1. BaTiO3 in the perovskite structure with 1 Na and 1 Nb substituting for Ba and Ti, respectively, per 8 f.u., one quasi-random cell, stress-free, space group R3m, pseudocubic axes a ≤ b ≤ c: r²SCAN+rVV10 (remark: not checked against measurements; includes local shifts around the defects) average a-axis polar displacement of titanium atoms 0.100 angstrom, mean Ti polar displacement along the b axis 0.100 angstrom, site-averaged Ti polar displacement δ_c 0.100 angstrom
2. SrTiO3 in the perovskite structure with 1 Na and 1 Nb substituting for Sr and Ti, respectively, per 8 f.u., one quasi-random cell, stress-free, space group Cm, pseudocubic axes a ≤ b ≤ c: r²SCAN+rVV10 (remark: not checked against measurements; omits the quantum motion that keeps real SrTiO3 non-polar; includes local shifts around the defects) average a-axis polar displacement of titanium atoms 0.065 angstrom, mean Ti polar displacement along the b axis 0.057 angstrom, site-averaged Ti polar displacement δ_c 0.057 angstrom
3. Sr5Ti4O13 (Ruddlesden–Popper) with 2 Al-for-Ti substitution(s) and 1 O vacancy per 2 f.u., lowest arrangement found, stress-free, space group C2, the ideal Ruddlesden-Popper cell's axes a ≤ b: r²SCAN+rVV10 (remark: not checked against measurements; includes local shifts around the defects) average a-axis polar displacement of titanium atoms 0.000 angstrom, mean Ti polar displacement along the b axis 0.000 angstrom, site-averaged Ti polar displacement δ_c 0.033 angstrom
4. CaTiO3 in the perovskite structure with 2 Bi and 2 Sc substituting for Ca and Ti, respectively, per 8 f.u., one quasi-random cell, stress-free, space group P1, pseudocubic axes a ≤ b ≤ c: PBEsol (remark: not checked against measurements; the perovskite cell's tilts and polarity may come from its cation order; includes local shifts around the defects) average a-axis polar displacement of titanium atoms 0.057 angstrom, mean Ti polar displacement along the b axis 0.004 angstrom, site-averaged Ti polar displacement δ_c 0.015 angstrom
5. Bi/Li-substituted CaTiO3 in the perovskite structure (1 Ca-site Bi and 1 Ca-site Li per 8 f.u.), lowest arrangement found, stress-free, space group Pm, pseudocubic axes a ≤ b ≤ c: PBEsol (remark: not checked against measurements; the perovskite cell's tilts and polarity may come from its cation order; includes local shifts around the defects) average a-axis polar displacement of titanium atoms 0.000 angstrom, mean Ti polar displacement along the b axis 0.051 angstrom, site-averaged Ti polar displacement δ_c 0.111 angstrom
6. perovskite BaTiO3 containing 2 K-for-Ba substitution(s) and 1 O vacancy among 8 formula units, lowest arrangement found, stress-free, space group Cm, pseudocubic axes a ≤ b ≤ c: LDA (remark: not checked against measurements; includes local shifts around the defects) average a-axis polar displacement of titanium atoms 0.069 angstrom, mean Ti polar displacement along the b axis 0.069 angstrom, site-averaged Ti polar displacement δ_c 0.088 angstrom
7. rutile-phase TiO2 containing 1 Bi in place of Ti and 1 F in place of O per 16 formula units, lowest arrangement found, stress-free, space group Fmm2, the ideal rutile cell's axes a ≤ b: LDA (remark: not checked against measurements; the rutile cell can't hold a distortion that may lower it; functionals disagree on whether it's polar; undoped rutile TiO2 comes out much too soft; includes local shifts around the defects) average a-axis polar displacement of titanium atoms 0.029 angstrom, mean Ti polar displacement along the b axis 0.029 angstrom, site-averaged Ti polar displacement δ_c 0.000 angstrom
8. perovskite CaTiO3 with 1 Zn for Ca in 8 formula units, stress-free, space group Pm, pseudocubic axes a ≤ b ≤ c: r²SCAN+rVV10 (remark: not checked against measurements; the perovskite cell's tilts and polarity may come from its cation order; includes local shifts around the defects) average a-axis polar displacement of titanium atoms 0.046 angstrom, mean Ti polar displacement along the b axis 0.000 angstrom, site-averaged Ti polar displacement δ_c 0.122 angstrom
9. perovskite SrTiO3 with 4 Sr replaced by Ba in a supercell of 8 formula units, one quasi-random cell, (110) film at 0% biaxial strain, space group Cc, pseudocubic axes a ≤ b: LDA (remark: not checked against measurements; for one orientation of the dopants; omits the quantum motion that keeps real SrTiO3 non-polar; includes local shifts around the defects) average a-axis polar displacement of titanium atoms 0.049 angstrom, mean Ti polar displacement along the b axis 0.049 angstrom, site-averaged Ti polar displacement δ_c 0.051 angstrom
10. rutile-structured TiO2 with 2 indium substituted for titanium and 2 interstitially incorporated hydrogen per 8 formula units, lowest arrangement found, stress-free, space group Pm, the ideal rutile cell's axes a ≤ b: PBEsol (remark: not checked against measurements; undoped rutile TiO2 comes out much too soft; includes local shifts around the defects) average a-axis polar displacement of titanium atoms 0.003 angstrom, mean Ti polar displacement along the b axis 0.057 angstrom, site-averaged Ti polar displacement δ_c 0.000 angstrom
11. SrTiO3 in the perovskite structure with 6 Ca and 6 Hf substituting for Sr and Ti, respectively, per 8 f.u., one quasi-random cell, stress-free, space group P1, pseudocubic axes a ≤ b ≤ c: LDA (remark: not checked against measurements; the perovskite cell's tilts and polarity may come from its cation order; omits the quantum motion that keeps real SrTiO3 non-polar; includes local shifts around the defects) average a-axis polar displacement of titanium atoms 0.040 angstrom, mean Ti polar displacement along the b axis 0.032 angstrom, site-averaged Ti polar displacement δ_c 0.115 angstrom
12. P-doped rutile TiO2 (4 P on Ti sites and 1 Ti vacancy per 12 formula units), lowest arrangement found, stress-free, space group C2, the ideal rutile cell's axes a ≤ b: PBEsol (remark: not checked against measurements; the rutile cell is partly reconstructed; undoped rutile TiO2 comes out much too soft; includes local shifts around the defects) average a-axis polar displacement of titanium atoms 0.290 angstrom, mean Ti polar displacement along the b axis 0.029 angstrom, site-averaged Ti polar displacement δ_c 0.239 angstrom, P_ion (formal charges) 39.1 μC cm⁻²
13. rutile-phase TiO2 containing 2 Sc and 1 Mo in place of Ti atoms per 16 formula units, lowest arrangement found, stress-free, space group Fmm2, the ideal rutile cell's axes a ≤ b: LDA (remark: not checked against measurements; the rutile cell can't hold a distortion that may lower it; functionals give different space groups; undoped rutile TiO2 comes out much too soft; includes local shifts around the defects) average a-axis polar displacement of titanium atoms 0.001 angstrom, mean Ti polar displacement along the b axis 0.001 angstrom, site-averaged Ti polar displacement δ_c 0.000 angstrom
14. SrTiO3 in the perovskite structure with 1 Nd and 1 Al substituting for Sr and Ti, respectively, per 8 f.u., one quasi-random cell, stress-free, space group P1, pseudocubic axes a ≤ b ≤ c: r²SCAN+rVV10 (remark: not checked against measurements; omits the quantum motion that keeps real SrTiO3 non-polar; includes local shifts around the defects) average a-axis polar displacement of titanium atoms 0.006 angstrom, mean Ti polar displacement along the b axis 0.017 angstrom, site-averaged Ti polar displacement δ_c 0.018 angstrom
15. Sc-substituted rutile TiO2 (24-f.u. supercell, 2 Sc_Ti, 1 oxygen vacancy), lowest arrangement found, stress-free, space group P1, the ideal rutile cell's axes a ≤ b: r²SCAN+rVV10 (remark: not checked against measurements; undoped rutile TiO2 comes out much too soft; includes local shifts around the defects) average a-axis polar displacement of titanium atoms 0.001 angstrom, mean Ti polar displacement along the b axis 0.005 angstrom, site-averaged Ti polar displacement δ_c 0.004 angstrom
16. rutile TiO2 with 2 Y for Ti and 1 Mo for Ti in 16 formula units, lowest arrangement found, stress-free, space group P1, the ideal rutile cell's axes a ≤ b: r²SCAN+rVV10 (remark: not checked against measurements; the rutile cell is partly reconstructed; the rutile cell can't hold a distortion that may lower it; undoped rutile TiO2 comes out much too soft; includes local shifts around the defects) average a-axis polar displacement of titanium atoms 0.032 angstrom, mean Ti polar displacement along the b axis 0.001 angstrom, site-averaged Ti polar displacement δ_c 0.051 angstrom